Relaxed structures from a DFT study of interstitial O near the interface of orthorhombic Hf0.5Zr0.5O2(100) on amorphous SiO2

They can include metastable forms and reference structures, such as a clean host or a free molecule. Learned potentials proposed many of the starting structures, and made any amorphous part.

A periodic cell (Hf25O175Si37Zr25), relaxed in r2SCAN:
262
Lattice="11.3069 0 0 0.0483 11.343 0 0 0 25.8547" pbc="T T T"
O 9.685 7.98 0.022
O 11.212 10.254 0.046
O 6.695 1.058 0.18
O 2.879 5.999 0.152
O 4.942 7.639 0.213
O 7.262 8.823 0.245
O 0.345 6.771 0.318
O 9.353 1.931 0.394
O 4.911 4.119 0.383
O 2.465 10.922 0.374
Zr 9.109 4.101 0.943
Zr 2.435 1.839 0.954
Hf 1.092 4.969 0.957
Hf 3.562 9.293 1.063
Zr 11.299 8.59 1.203
Hf 5.939 2.77 1.338
Zr 4.648 5.829 1.292
Zr 6.84 10.671 1.276
Hf 8.229 7.389 1.407
Hf 10.496 0.592 1.455
O 8.811 10.739 1.736
O 4.262 1.595 1.773
O 10.924 3.708 1.848
O 6.592 6.2 1.863
O 1.871 8.441 1.882
O 7.692 3.322 2.442
O 2.036 3.405 2.442
O 5.319 10.081 2.404
O 0.956 1.084 2.469
O 8.892 5.611 2.59
O 9.909 7.924 2.57
O 6.498 1.016 2.75
O 3.199 5.582 2.655
O 4.171 7.91 2.658
O 11.052 10.222 2.702
O 0.704 6.136 2.938
O 5.288 4.037 2.996
O 7.485 8.689 2.958
O 3.021 10.72 3.034
O 9.808 1.606 3.134
Zr 4.61 0.514 3.618
Zr 0.267 2.853 3.626
Zr 2.431 7.328 3.624
Zr 7.062 5.113 3.655
Zr 9.277 9.697 3.729
Hf 7.96 1.813 4.024
Hf 3.439 4.078 4.018
Hf 10.307 6.299 4.019
Hf 5.654 8.592 3.965
Hf 1.272 10.882 3.995
O 3.502 1.987 4.458
O 10.338 4.24 4.523
O 5.827 6.534 4.473
O 1.255 8.794 4.505
O 8.1 11.101 4.53
O 0.519 1.282 5.045
O 5.074 10.341 5.035
O 7.303 3.557 5.07
O 2.764 5.814 5.127
O 9.577 8.093 5.063
O 1.687 3.558 5.238
O 8.475 5.83 5.228
O 6.19 1.298 5.341
O 3.949 8.086 5.266
O 10.722 10.383 5.281
O 4.694 4.252 5.719
O 0.192 6.521 5.723
O 6.971 8.812 5.675
O 2.484 11.082 5.727
O 9.172 2.016 5.771
Zr 2.317 1.806 6.296
Zr 9.115 4.085 6.309
Zr 4.584 6.348 6.288
Zr 0.086 8.632 6.279
Zr 6.863 10.893 6.295
Hf 10.378 0.636 6.619
Hf 8.132 7.429 6.597
Hf 3.664 9.682 6.62
Hf 5.869 2.881 6.67
Hf 1.375 5.137 6.664
O 6.44 6.231 7.113
O 1.94 8.558 7.134
O 4.149 1.738 7.192
O 10.961 3.975 7.172
O 8.691 10.835 7.178
O 0.837 1.133 7.614
O 7.634 3.437 7.735
O 3.156 5.66 7.706
O 9.9 7.959 7.651
O 5.416 10.238 7.67
O 11.049 10.221 7.836
O 2.005 3.396 7.949
O 8.791 5.694 7.852
O 4.292 7.984 7.871
O 6.54 1.163 7.992
O 7.521 8.566 8.334
O 9.775 1.755 8.437
O 5.246 3.956 8.433
O 0.762 6.27 8.351
O 3.075 10.818 8.386
Zr 6.95 5.23 8.924
Zr 2.517 7.441 8.89
Zr 9.227 9.748 8.896
Zr 4.756 0.648 8.977
Zr 0.186 2.894 8.965
Hf 10.219 6.435 9.188
Hf 1.227 10.837 9.154
Hf 5.71 8.716 9.3
Hf 7.941 1.94 9.363
Hf 3.432 4.052 9.36
O 5.7 6.618 9.692
O 1.217 8.778 9.655
O 10.313 4.369 9.828
O 3.535 1.978 10
O 8.29 11.287 9.98
O 0.636 1.222 10.128
O 9.616 8.169 10.245
O 2.734 5.837 10.274
O 5.163 10.473 10.274
O 7.306 3.717 10.43
O 8.417 5.995 10.411
O 10.721 10.395 10.372
O 6.195 1.469 10.65
O 1.606 3.558 10.643
O 3.9 8.219 10.556
O 11.32 6.562 11.029
O 7.033 8.963 10.951
O 4.666 4.309 11.069
O 2.266 10.846 11.135
O 9.173 2.222 11.158
Zr 2.188 1.565 11.531
Zr 9.052 4.298 11.506
Zr 4.464 6.419 11.465
Zr 0.154 8.684 11.457
Hf 10.012 0.43 11.678
Zr 6.76 10.975 11.699
Hf 8.253 7.58 11.846
Hf 1.243 5.284 11.867
Hf 5.914 3.059 12.128
O 6.4 6.403 12.167
O 1.849 8.24 12.302
Hf 3.372 9.525 12.319
O 10.876 4.011 12.528
O 0.277 1.497 12.632
O 8.488 11.124 12.608
O 3.018 5.822 12.858
O 9.905 8.21 12.896
O 3.486 0.993 12.98
O 8.793 5.833 13.006
O 11.005 10.353 12.955
O 5.187 10.397 13.112
O 6.102 1.282 13.163
O 7.458 3.832 13.248
O 4.628 7.769 13.199
O 1.905 3.289 13.281
Si 0.29 2.891 13.426
O 7.307 8.318 13.543
O 4.54 3.426 13.601
Si 6.122 7.271 13.582
Si 4.809 0.513 13.801
O 0.803 5.868 13.793
Si 10.355 9.309 14.026
Si 7.821 5.18 14.155
O 2.718 9.877 14.186
Si 2.282 6.132 14.345
Si 3.166 3.514 14.404
O 6.5 6.053 14.631
O 0.316 8.736 14.834
O 11.059 2.711 14.889
O 9.222 9.642 15.132
O 2.887 4.89 15.199
O 2.547 7.452 15.213
Si 1.889 8.94 15.189
O 4.764 0.671 15.43
O 2.848 2.345 15.491
O 8.707 5 15.491
O 0.376 0.299 15.986
Si 11.072 1.771 16.201
Si 4.094 1.827 16.38
O 9.523 7.38 16.445
O 5.031 3.163 16.53
O 9.511 1.575 16.578
Si 9.222 8.973 16.622
Si 9.423 5.792 16.719
O 1.802 9.554 16.709
O 10.812 5.023 17.051
Si 0.566 10.498 17.155
O 0.535 2.629 17.337
O 7.48 3.085 17.273
O 7.786 9.183 17.405
O 10.46 9.701 17.402
Si 6.029 3.607 17.72
Si 8.677 2.175 17.818
O 3.696 1.395 17.9
Si 11.061 3.815 18.119
O 6.093 5.189 18.091
O 8.641 5.595 18.107
O 0.892 11.323 18.514
O 8.042 0.943 18.639
O 9.698 3.102 18.681
Si 7.059 8.944 18.865
O 5.568 2.8 19.044
Si 7.322 5.84 18.962
O 5.446 9.101 19.165
O 7.281 7.408 19.256
Si 4.274 1.883 19.354
O 0.615 4.329 19.356
O 1.227 6.912 19.685
Si 8.439 0.069 19.931
O 7.792 9.964 19.886
Si 0.31 10.964 19.979
O 0.511 9.383 20.103
O 10.063 11.298 20.055
O 4.788 0.606 20.182
O 3.288 2.686 20.378
O 7.437 5.099 20.386
Si 1.099 5.451 20.378
O 3.056 8.736 20.375
Si 1.521 8.242 20.572
Si 4.662 8.806 20.581
O 2.559 5.109 20.942
O 0.975 0.45 21.149
O 7.952 0.893 21.218
O 5.014 4.462 21.15
O 5.176 7.46 21.325
Si 3.529 3.938 21.42
Si 6.518 4.685 21.638
Si 4.688 0.168 21.741
O 0.121 5.548 21.667
O 5.023 9.939 21.688
O 1.079 7.939 22.105
O 7.105 3.281 22.167
Si 7.171 1.706 22.311
O 3.26 0.468 22.358
Si 1.683 0.672 22.57
O 5.777 0.994 22.631
O 6.479 5.796 22.81
Si 0.438 6.63 22.841
Si 5.44 7.047 22.877
O 3.385 3.67 23.017
O 1.387 2.153 23.154
O 8.231 1.749 23.633
O 4.067 6.69 23.628
O 10.391 6.789 23.697
O 6.153 8.237 23.73
O 1.248 10.927 23.676
O 1.603 6.196 23.857
Si 2.512 2.86 24.133
O 8.484 0.409 24.311
Si 2.814 6.941 24.664
O 3.315 1.736 24.952
O 2.65 8.471 25.159
Si 5.879 8.672 25.247
Si 8.01 1.755 25.346
Si 10.185 6.436 25.282
Si 1.153 11.092 25.268
O 1.878 3.588 25.489
O 10.685 4.791 25.523
O 5.206 10.096 25.634
O 7.479 3.301 25.65
O 0.601 1.217 25.789
O 8.631 5.89 25.814

A periodic cell (Hf25O175Si37Zr25), relaxed in r2SCAN:
262
Lattice="11.3069 0 0 0.0483 11.343 0 0 0 25.8547" pbc="T T T"
O 9.685 7.979 0.022
O 11.211 10.254 0.047
O 6.694 1.058 0.18
O 2.879 5.998 0.151
O 4.942 7.639 0.213
O 7.262 8.823 0.245
O 0.346 6.771 0.317
O 9.352 1.931 0.394
O 4.911 4.119 0.383
O 2.465 10.921 0.373
Zr 9.108 4.101 0.943
Zr 2.434 1.838 0.954
Hf 1.092 4.969 0.957
Hf 3.561 9.293 1.063
Zr 11.299 8.589 1.203
Hf 5.939 2.77 1.338
Zr 4.647 5.829 1.293
Zr 6.839 10.671 1.276
Hf 8.229 7.388 1.406
Hf 10.495 0.592 1.455
O 8.81 10.738 1.736
O 4.261 1.596 1.773
O 10.923 3.708 1.847
O 6.592 6.199 1.862
O 1.871 8.44 1.881
O 7.691 3.322 2.442
O 2.035 3.404 2.442
O 5.319 10.081 2.404
O 0.955 1.083 2.469
O 8.892 5.611 2.59
O 9.909 7.923 2.569
O 6.497 1.016 2.75
O 3.197 5.581 2.655
O 4.17 7.91 2.658
O 11.051 10.221 2.701
O 0.703 6.137 2.938
O 5.288 4.038 2.996
O 7.484 8.688 2.958
O 3.02 10.72 3.033
O 9.807 1.606 3.133
Zr 4.609 0.514 3.618
Zr 0.267 2.853 3.626
Zr 2.431 7.328 3.624
Zr 7.061 5.113 3.655
Zr 9.276 9.697 3.729
Hf 7.96 1.813 4.024
Hf 3.438 4.078 4.017
Hf 10.307 6.299 4.019
Hf 5.654 8.592 3.965
Hf 1.271 10.882 3.994
O 3.502 1.987 4.458
O 10.337 4.24 4.523
O 5.827 6.534 4.472
O 1.254 8.793 4.505
O 8.099 11.1 4.53
O 0.519 1.282 5.045
O 5.073 10.341 5.035
O 7.302 3.557 5.07
O 2.763 5.814 5.127
O 9.577 8.092 5.063
O 1.686 3.558 5.238
O 8.474 5.83 5.228
O 6.189 1.298 5.341
O 3.949 8.086 5.265
O 10.722 10.383 5.281
O 4.693 4.252 5.719
O 0.192 6.521 5.723
O 6.97 8.811 5.675
O 2.484 11.082 5.727
O 9.172 2.016 5.771
Zr 2.317 1.806 6.296
Zr 9.115 4.085 6.308
Zr 4.583 6.348 6.288
Zr 0.085 8.631 6.279
Zr 6.862 10.893 6.295
Hf 10.377 0.635 6.618
Hf 8.131 7.428 6.596
Hf 3.663 9.682 6.62
Hf 5.869 2.881 6.67
Hf 1.374 5.137 6.664
O 6.439 6.231 7.112
O 1.939 8.558 7.133
O 4.149 1.738 7.191
O 10.961 3.975 7.171
O 8.69 10.835 7.177
O 0.837 1.133 7.614
O 7.633 3.437 7.734
O 3.156 5.659 7.705
O 9.9 7.959 7.65
O 5.415 10.238 7.67
O 11.048 10.22 7.836
O 2.005 3.396 7.949
O 8.791 5.694 7.851
O 4.291 7.984 7.871
O 6.54 1.163 7.991
O 7.521 8.566 8.333
O 9.775 1.755 8.436
O 5.245 3.956 8.433
O 0.762 6.27 8.351
O 3.074 10.818 8.386
Zr 6.949 5.23 8.924
Zr 2.516 7.441 8.889
Zr 9.226 9.748 8.895
Zr 4.756 0.648 8.977
Zr 0.185 2.894 8.964
Hf 10.219 6.435 9.188
Hf 1.227 10.837 9.153
Hf 5.71 8.716 9.299
Hf 7.94 1.94 9.363
Hf 3.431 4.052 9.36
O 5.699 6.618 9.692
O 1.217 8.778 9.654
O 10.313 4.369 9.827
O 3.535 1.978 9.999
O 8.289 11.287 9.979
O 0.636 1.222 10.128
O 9.616 8.169 10.244
O 2.734 5.837 10.273
O 5.162 10.473 10.274
O 7.305 3.717 10.429
O 8.417 5.995 10.41
O 10.721 10.394 10.372
O 6.195 1.469 10.65
O 1.606 3.558 10.642
O 3.9 8.219 10.556
O 11.32 6.562 11.028
O 7.032 8.963 10.951
O 4.665 4.308 11.069
O 2.266 10.846 11.135
O 9.173 2.222 11.158
Zr 2.188 1.564 11.53
Zr 9.051 4.298 11.506
Zr 4.463 6.419 11.466
Zr 0.153 8.684 11.456
Hf 10.012 0.43 11.677
Zr 6.759 10.975 11.699
Hf 8.253 7.58 11.845
Hf 1.242 5.284 11.866
Hf 5.913 3.059 12.127
O 6.399 6.403 12.167
O 1.848 8.24 12.302
Hf 3.371 9.525 12.319
O 10.875 4.011 12.527
O 0.277 1.497 12.632
O 8.488 11.124 12.608
O 3.017 5.822 12.858
O 9.904 8.21 12.895
O 3.485 0.993 12.98
O 8.792 5.832 13.005
O 11.005 10.353 12.954
O 5.187 10.397 13.112
O 6.101 1.282 13.163
O 7.457 3.832 13.248
O 4.628 7.769 13.199
O 1.905 3.289 13.28
Si 0.29 2.891 13.425
O 7.307 8.318 13.543
O 4.54 3.426 13.6
Si 6.121 7.271 13.581
Si 4.808 0.513 13.801
O 0.802 5.868 13.793
Si 10.354 9.309 14.025
Si 7.821 5.18 14.154
O 2.717 9.877 14.187
Si 2.281 6.132 14.345
Si 3.166 3.514 14.404
O 6.5 6.053 14.631
O 0.315 8.736 14.834
O 11.058 2.712 14.889
O 9.22 9.644 15.13
O 2.887 4.89 15.199
O 2.544 7.452 15.214
Si 1.887 8.94 15.19
O 4.763 0.67 15.43
O 2.848 2.344 15.49
O 8.708 4.998 15.49
O 0.376 0.3 15.985
Si 11.073 1.773 16.201
Si 4.093 1.826 16.38
O 9.52 7.381 16.442
O 5.032 3.161 16.53
O 9.512 1.576 16.579
Si 9.219 8.974 16.619
Si 9.422 5.793 16.718
O 1.799 9.554 16.709
O 10.813 5.027 17.05
Si 0.563 10.5 17.153
O 0.536 2.632 17.335
O 7.481 3.083 17.275
O 7.783 9.184 17.401
O 10.456 9.703 17.401
Si 6.029 3.604 17.72
Si 8.679 2.176 17.82
O 3.694 1.394 17.9
Si 11.063 3.818 18.117
O 6.091 5.186 18.09
O 8.639 5.595 18.104
O 0.886 11.327 18.512
O 8.048 0.943 18.642
O 9.701 3.104 18.68
Si 7.059 8.944 18.862
O 5.568 2.797 19.044
Si 7.32 5.839 18.959
O 5.447 9.104 19.166
O 7.278 7.407 19.251
Si 4.272 1.882 19.355
O 0.618 4.332 19.354
O 1.235 6.914 19.685
Si 8.441 0.066 19.933
O 7.796 9.96 19.883
Si 0.311 10.964 19.979
O 0.516 9.384 20.099
O 10.065 11.297 20.065
O 4.784 0.604 20.183
O 3.288 2.686 20.379
O 7.437 5.101 20.384
Si 1.103 5.452 20.377
O 3.059 8.74 20.382
Si 1.524 8.244 20.573
Si 4.666 8.809 20.584
O 2.561 5.109 20.944
O 0.982 0.45 21.146
O 7.948 0.886 21.22
O 5.016 4.46 21.152
O 5.179 7.461 21.325
Si 3.531 3.937 21.421
Si 6.52 4.685 21.638
Si 4.688 0.168 21.743
O 0.123 5.55 21.665
O 5.032 9.941 21.69
O 1.078 7.942 22.105
O 7.111 3.281 22.164
Si 7.172 1.707 22.311
O 3.261 0.461 22.364
Si 1.684 0.67 22.57
O 5.774 1.001 22.631
O 6.481 5.795 22.81
Si 0.438 6.631 22.84
Si 5.442 7.046 22.877
O 3.385 3.67 23.018
O 1.389 2.151 23.153
O 8.23 1.749 23.633
O 4.068 6.689 23.628
O 10.392 6.789 23.697
O 6.155 8.236 23.731
O 1.244 10.926 23.676
O 1.604 6.197 23.855
Si 2.513 2.86 24.133
O 8.483 0.408 24.312
Si 2.815 6.941 24.663
O 3.316 1.736 24.953
O 2.651 8.471 25.159
Si 5.879 8.672 25.247
Si 8.009 1.755 25.346
Si 10.185 6.436 25.282
Si 1.152 11.092 25.268
O 1.878 3.587 25.489
O 10.685 4.791 25.523
O 5.206 10.095 25.633
O 7.479 3.301 25.65
O 0.601 1.217 25.789
O 8.631 5.89 25.814

A periodic cell (Hf25O175Si37Zr25, charge +1, net moment 1 μB), relaxed in r2SCAN:
262
Lattice="11.3069 0 0 0.0483 11.343 0 0 0 25.8547" pbc="T T T"
O 2.862 5.988 0.041
O 9.716 7.997 0.004
O 6.829 1.075 0.13
O 11.165 10.266 0.105
O 4.744 7.778 0.228
O 0.38 6.779 0.269
O 7.192 8.828 0.265
O 2.445 10.84 0.301
O 9.364 1.954 0.404
O 4.902 4.181 0.401
Zr 2.448 1.847 0.969
Zr 9.132 4.16 0.991
Hf 1.097 4.968 0.963
Zr 11.338 8.574 1.217
Hf 5.936 2.823 1.34
Zr 4.636 5.927 1.253
Hf 3.665 9.545 1.35
Zr 6.891 10.736 1.278
Hf 8.239 7.426 1.39
Hf 10.506 0.613 1.48
O 1.979 8.449 1.747
O 8.83 10.749 1.747
O 4.296 1.595 1.773
O 6.575 6.251 1.831
O 10.943 3.745 1.876
O 2.052 3.427 2.445
O 7.704 3.358 2.443
O 0.984 1.097 2.49
O 5.39 10.149 2.477
O 3.199 5.619 2.593
O 8.885 5.653 2.593
O 9.924 7.948 2.561
O 6.535 1.071 2.729
O 4.207 7.97 2.739
O 11.074 10.238 2.716
O 0.711 6.212 2.903
O 5.305 4.041 3.003
O 7.515 8.693 2.979
O 3.059 10.746 3.008
O 9.829 1.638 3.144
Zr 2.446 7.35 3.633
Zr 4.7 0.594 3.683
Zr 0.289 2.882 3.652
Zr 7.066 5.146 3.66
Zr 9.294 9.717 3.743
Hf 7.991 1.855 4.033
Hf 3.455 4.114 4
Hf 10.318 6.335 4.026
Hf 5.71 8.616 4.025
Hf 1.275 10.921 4.019
O 3.513 2.023 4.445
O 10.36 4.278 4.52
O 5.854 6.559 4.482
O 1.287 8.824 4.466
O 8.111 11.134 4.526
O 0.529 1.313 5.056
O 7.318 3.595 5.068
O 2.786 5.844 5.09
O 9.6 8.119 5.065
O 5.088 10.379 5.057
O 1.707 3.589 5.231
O 8.496 5.86 5.229
O 6.186 1.335 5.31
O 3.983 8.109 5.305
O 10.76 10.41 5.283
O 4.7 4.279 5.707
O 0.228 6.559 5.7
O 7.003 8.851 5.698
O 2.51 11.111 5.711
O 9.184 2.045 5.772
Zr 2.332 1.838 6.31
Zr 9.124 4.117 6.322
Zr 4.598 6.37 6.311
Zr 0.103 8.658 6.291
Zr 6.88 10.935 6.316
Hf 10.388 0.663 6.637
Hf 8.153 7.45 6.617
Hf 3.681 9.71 6.64
Hf 5.876 2.921 6.677
Hf 1.383 5.163 6.664
O 6.456 6.26 7.113
O 1.949 8.591 7.128
O 4.168 1.758 7.18
O 10.976 4.005 7.164
O 8.708 10.854 7.175
O 0.855 1.154 7.61
O 9.925 7.979 7.649
O 7.644 3.466 7.731
O 3.158 5.689 7.691
O 5.44 10.259 7.678
O 11.057 10.246 7.841
O 2.018 3.42 7.936
O 8.803 5.719 7.855
O 4.297 8.011 7.889
O 6.557 1.189 7.97
O 0.769 6.291 8.341
O 7.54 8.579 8.343
O 9.788 1.781 8.426
O 5.249 3.988 8.414
O 3.088 10.847 8.384
Zr 6.961 5.254 8.937
Zr 2.524 7.463 8.904
Zr 9.238 9.766 8.911
Zr 4.775 0.671 8.984
Zr 0.2 2.92 8.969
Hf 10.233 6.452 9.202
Hf 1.241 10.852 9.162
Hf 5.723 8.734 9.313
Hf 7.957 1.958 9.366
Hf 3.438 4.072 9.366
O 5.708 6.639 9.691
O 1.218 8.793 9.653
O 10.319 4.386 9.826
O 3.545 2.002 9.99
O 8.299 11.305 9.973
O 0.644 1.242 10.114
O 9.623 8.186 10.247
O 2.737 5.857 10.267
O 5.169 10.494 10.273
O 7.311 3.732 10.417
O 8.424 6.012 10.416
O 10.73 10.413 10.379
O 6.203 1.483 10.633
O 1.612 3.578 10.627
O 3.907 8.239 10.561
O 4.677 4.335 11.046
O 11.327 6.578 11.029
O 7.042 8.983 10.956
O 2.264 10.86 11.13
O 9.179 2.236 11.151
Zr 2.188 1.583 11.525
Zr 9.049 4.313 11.514
Zr 4.465 6.441 11.471
Zr 0.156 8.701 11.468
Hf 10.014 0.442 11.687
Zr 6.758 10.989 11.706
Hf 1.239 5.294 11.879
Hf 8.257 7.593 11.86
Hf 5.911 3.072 12.114
O 6.399 6.422 12.168
O 1.852 8.257 12.303
Hf 3.368 9.546 12.337
O 10.864 4.023 12.534
O 0.29 1.51 12.612
O 8.484 11.145 12.611
O 3.014 5.843 12.852
O 9.914 8.216 12.899
O 3.487 1.004 12.957
O 8.788 5.842 13.014
O 10.997 10.364 12.966
O 5.19 10.41 13.111
O 6.091 1.3 13.156
O 7.454 3.841 13.221
O 4.628 7.784 13.205
O 1.88 3.332 13.26
Si 0.273 2.893 13.429
O 7.308 8.332 13.546
O 4.534 3.466 13.559
Si 6.122 7.283 13.589
Si 4.8 0.525 13.797
O 0.804 5.898 13.794
Si 10.359 9.311 14.04
Si 7.813 5.175 14.155
O 2.712 9.903 14.196
Si 2.283 6.169 14.345
Si 3.161 3.566 14.361
O 6.502 6.06 14.63
O 0.325 8.743 14.839
O 10.984 2.647 14.861
O 9.219 9.617 15.142
O 2.9 4.925 15.186
O 2.558 7.482 15.216
Si 1.891 8.966 15.211
O 4.722 0.675 15.418
O 2.831 2.379 15.404
O 8.69 4.934 15.481
O 0.314 0.253 15.994
Si 11.023 1.733 16.198
Si 4.032 1.85 16.333
O 9.485 7.322 16.424
O 5.045 3.116 16.55
Si 9.211 8.916 16.619
O 9.484 1.551 16.658
Si 9.39 5.736 16.716
O 1.792 9.568 16.733
O 10.798 5.005 17.05
Si 0.52 10.469 17.177
O 0.544 2.606 17.273
O 7.469 3.002 17.438
O 7.783 9.137 17.399
O 10.45 9.615 17.418
O 3.444 1.474 17.793
Si 5.985 3.469 17.822
Si 8.716 2.144 17.949
Si 11.117 3.793 18.092
O 8.579 5.509 18.076
O 6.032 5.04 18.247
O 0.771 11.299 18.548
O 9.781 3.096 18.734
O 8.137 0.934 18.832
Si 7.072 8.871 18.853
O 5.444 2.548 19.047
Si 7.307 5.75 19.003
O 5.453 9.018 19.111
O 0.788 4.302 19.246
O 7.287 7.332 19.239
Si 4.022 1.802 19.279
O 1.331 6.89 19.668
O 7.749 9.895 19.905
O 4.138 0.345 19.955
Si 0.288 10.908 20.039
Si 8.471 11.321 20.093
O 0.637 9.359 20.206
O 10.033 11.089 20.247
Si 1.196 5.407 20.314
O 3.22 2.682 20.397
O 7.499 5.055 20.442
O 3.145 8.667 20.468
Si 1.614 8.176 20.615
Si 4.753 8.77 20.566
O 2.627 5.097 20.984
O 0.933 0.501 21.146
O 5.11 4.333 21.224
O 5.309 7.456 21.334
O 7.911 0.721 21.418
Si 3.588 3.892 21.445
Si 4.407 0.078 21.521
O 0.09 5.479 21.513
O 5.144 9.981 21.591
Si 6.622 4.586 21.709
O 5.327 1.398 21.904
O 1.174 7.78 22.141
O 7.333 3.251 22.258
O 3.129 0.127 22.462
Si 1.599 0.604 22.595
Si 7.408 1.682 22.574
Si 0.418 6.46 22.757
O 6.54 5.751 22.852
Si 5.502 6.994 22.869
O 3.411 3.635 23.047
O 5.975 1.137 23.215
O 1.425 2.099 23.186
O 4.075 6.562 23.508
O 1.566 5.815 23.706
O 10.419 6.713 23.663
O 1.041 10.909 23.694
O 8.412 1.516 23.844
O 6.059 8.218 23.795
Si 2.54 2.824 24.148
Si 2.753 6.644 24.424
O 2.335 8.221 24.77
O 3.339 1.714 24.993
Si 8.042 1.949 25.332
Si 10.209 6.445 25.265
Si 5.782 8.729 25.289
Si 1.092 11.085 25.282
O 1.901 3.562 25.516
O 10.697 4.794 25.548
O 7.476 3.432 25.665
O 5.186 10.183 25.719
O 0.609 1.22 25.827
O 8.658 5.918 25.822
